Simulation summary

crystal, symmetry, case, theory, remark, m_e* [mₑ]
TiSi4C5, R3m, at 6 GPa, GFN1-xTB (tight binding), -, 2.19
W3MoTe8, P-6m2, -, r2SCAN+rVV10, doubtful, 0.49
AlB5N6, P-62m, -1.5% uniaxial strain along [1-100], PBE+D3(BJ), doubtful, 1.02
LiZnPO4, I-4, "+2% uniaxial strain along [001], other dimensions held", PBE, -, 0.53